Calculated properties

Pd2ZnBi [P4/mmm]; r²SCAN; interband ε_2 at 3 eV: 10; interband ε_2 at 5 eV: 7.2